Ca2LuS3 (calcium lutetium sulfide) [P-3m1] / DFT-r2SCAN / volume per atom 21.5 Å^3/atom
H1 Rb1 S1 [Cmcm], (001) biaxial strain, ε_∥ = +2%, ε_⊥ = 0 / r²SCAN+D3(BJ) / lowest zone-center optical phonon frequency (negative if imaginary) 48.29 cm^-1 / relative permittivity ε_r (electronic contribution, averaged over directions) 2.693 / directionally averaged long-wavelength refractive index 1.641
YNiSi (yttrium nickel silicide) [P-6m2] / SevenNet-l3i5 (machine-learned potential) (remark: doubtful: it relaxed to a cell whose proportions differ from the given one's by over 8%) / G_H 34.96 GPa / Hill-averaged Young's modulus 93.94 GPa / single-crystal elastic constant C11 179.7 GPa / single-crystal elastic constant C12 98.47 GPa / single-crystal elastic constant C13 86.93 GPa / single-crystal elastic constant C33 89.90 GPa
Zn2CdHg3O6 (zinc cadmium mercury oxide) [P1] / DFT-PBEsol / volume per atom 15.0 Å^3/atom
MgTe (magnesium telluride) [P42/mnm] / PET-MAD-S 1.6+D3(BJ) (machine-learned potential) / lowest zone-center optical phonon frequency (negative if imaginary) 17.98 cm^-1
ZrSn3Se8 (zirconium tin selenide) [P2/m] / r²SCAN+rVV10 / volume per atom 26.4 Å^3/atom
Ta4AlGe [I422] / DFT-HSE06 / bulk modulus B 209 GPa
Br1 Ca1 Cl5 Pb2 [Cm] / r²SCAN50 (remark: doubtful: it includes the strain energy of another functional's geometry) / mixing energy relative to CaPb2Br6 and CaPb2Cl6 in the C2/m structure 2.495 meV per atom
RbAgF2 (rubidium silver fluoride) [R-3m] / DD-r²SCANH+SOC / calculated energy gap 6.78 eV
Mg2Zn3Te5 (magnesium zinc telluride) [I-4m2], under uniaxial strain of -0.75% in the [110] direction / DFT-r2SCAN / static ε_r 9.2
P1 Se2 Ti2 [C2/m] / rVV10 / calculated energy gap 0.00 eV
AgPtCuAl [Pmmm] / DFT-PBEsol / volume per atom 14.2 Å^3/atom
Ga2Te5 (gallium telluride) [I4/m], under uniaxial strain of -1.2% in the [001] direction / DFT-r2SCAN / strain energy E_s 0.895 meV per atom / uniaxial tensile stress (negative in compression) -0.723 GPa
Al3 P4 Sb1 [P3m1] / SG4 / lowest zone-center optical phonon frequency (negative if imaginary) -42.37 cm^-1
Mg2AgGaTe4 (magnesium silver gallium telluride) [I-42m] / DFT-HSE06 / calculated minimum vertical band gap 2.136 eV
As1 Ba1 Mn2 P1 [I4mm] / DFT-r2SCAN / average DOS within approximately ±0.2 eV of the Fermi level 0.604 states/eV per atom / spin polarisation in the vicinity of the Fermi level -18.58 % / maximum local spin moment 2.424 μB